{"formula": "a-GaZnO (Ga:Zn = 2:1)", "case": "Zn atom (neighbours O at 1.87, 1.91, 2.03 and 2.05 Å; nearest metal Zn at 2.72 Å; 6.49 Å from the defect) at an O vacancy holding one H (charge 0; as H on metal; the missing O was bonded to 2 Ga and 1 Zn; nearest metals Ga at 1.8 Å, Ga at 1.9 Å, Zn at 3.3 Å, Ga at 3.3 Å and Ga at 3.3 Å)", "xc": "HSE06 on r²SCAN geometries", "remark": "not checked against measurements; a learned potential made the glass; the structure isn't a minimum in HSE06; it may ionize in a larger cell; the isotropic part lacks core polarization; this form is never the stable one in HSE06", "isotropic ⁶⁷Zn hyperfine coupling [MHz]": 13.7, "principal ⁶⁷Zn hyperfine value (smallest in size) [MHz]": 13.0, "principal ⁶⁷Zn hyperfine value (middle in size) [MHz]": 13.3, "principal ⁶⁷Zn hyperfine value (largest in size) [MHz]": 14.8}